First-principles data

With r2SCAN+rVV10, we obtain for the (001) surface of LaPt2Ge (Cmcm) (12.5 Å film) a theoretical bandgap energy of 0.00 eV. Calculations on monoclinic Pd2Au6Al(110) surface (#12) (film thickness 8.7 Å) with HSE06 yield a theoretical bandgap energy of 0.00 eV. Calculations on the (11-20) surface of Zr2S (P-3m1) (3.5 Å film) with HSE06 yield a theoretical bandgap energy of 0.00 eV. With HSE06, we obtain for tetragonal V4Ru4Ni5(100) surface (#87) (film thickness 13.8 Å) a theoretical bandgap energy of 0.00 eV. With r2SCAN, we obtain for tetragonal LaTi2O6 (#121) a theoretical bandgap energy of 0.00 eV. With r2SCAN, we obtain for rhombohedral Ir3Al4 (#166) a theoretical bandgap energy of 0.00 eV. With PBEsol+DMFT, we obtain for orthorhombic Cs2AgCuO4 (#38) a theoretical bandgap energy of 1.63 eV. Calculations on monoclinic ZnSnAsSb (#9) with HISS+SOC yield a theoretical bandgap energy of 0.59 eV. Calculations on K2CuVSe4 (Fddd) with r2SCAN+rVV10 yield a theoretical bandgap energy of 1.17 eV. With HSE06, we obtain for tetragonal ordered InP0.8Sb0.2 (#82) a theoretical bandgap energy of 1.07 eV. With r2SCAN+rVV10, we obtain for monoclinic CoCuAl(100) surface (#11) (film thickness 11.5 Å) a theoretical bandgap energy of 0.00 eV. With HSE06, we obtain for triclinic Ti10ON (#2) a theoretical bandgap energy of 0.00 eV. Calculations on tetragonal ordered In0.8Ga0.2As0.4Sb0.6(100) surface (#119) (film thickness 4.4 Å) with HSE06 yield a theoretical bandgap energy of 1.03 eV. With HSE06, we obtain for monoclinic MnTiVS4 (#8) a theoretical bandgap energy of 0.00 eV. Calculations on a thin film exposing the (100) face of RbMgAgTe2 (≈9 Å thick, Te → S substitution at the outermost Te sites) with GAM yield a theoretical bandgap energy of 0.96 eV. Calculations on tetragonal RbKMgH4(100) surface (#107) (film thickness 8.1 Å) with r2SCAN+rVV10 yield a theoretical bandgap energy of 3.14 eV.